{"compound": "LaLuNb2O8", "space_group": "I-4", "method": "r2SCAN", "remark": "doubtful: the cell and its end members may not have kept one structure", "mixing enthalpy with respect to I41/a LaNbO4 and I41/a LuNbO4 [meV/atom]": 24.22}